* amorphous phase of In-Ga-Zn-O with 4:1:1 cation stoichiometry, O vacancy holding one H (charge 0; as H on metal; the missing O was bonded to 3 In; nearest metals Ga at 2.0 Å, In at 2.3 Å, In at 2.3 Å, In at 2.6 Å and In at 3.7 Å): DFT-HSE06 (remark: not checked against measurements; a learned potential made the glass; the structure isn't a minimum in HSE06; a separate and much higher structure than the next lower charge's; it may ionize in a larger cell) energy above the average of the two neighbouring charge states (positive values indicate a form that is never stable) 2.55 eV
* amorphous In-Ga-Zn oxide (In:Ga:Zn = 1:2:1), interstitial H (charge 0; as unbonded H; nearest metals Zn at 2.3 Å, Ga at 2.5 Å, Zn at 2.7 Å, Ga at 2.7 Å and In at 2.7 Å): DFT-HSE06 (remark: not checked against measurements; a learned potential made the glass) energy relative to the average of the two neighboring charge states, positive if this configuration is never stable, with only the hydride counted at -1 1.72 eV
* amorphous Ga2O3, O vacancy with one H 3.0 Å away (charge 0; as H on metal; the missing O was bonded to 3 Ga; the metals nearest to the vacant site are Ga at 1.2 Å, Ga at 1.8 Å, Ga at 2.5 Å, Ga at 3.1 Å and Ga at 3.2 Å): DFT-HSE06 (remark: not checked against measurements; a learned potential made the glass) energy above the average of the two neighbouring charge states (positive values indicate a form that is never stable) 0.51 eV
* amorphous phase of In-Ga-Zn-O with 4:2:3 cation stoichiometry, O vacancy holding one H (charge 0; as H on metal; the missing O was bonded to 2 In and 2 Zn; nearest metals In at 1.9 Å, Zn at 2.2 Å, In at 2.3 Å, Zn at 2.3 Å and In at 3.3 Å): DFT-HSE06 (remark: not checked against measurements; a learned potential made the glass) energy above the average of the two neighbouring charge states (positive values indicate a form that is never stable) 0.77 eV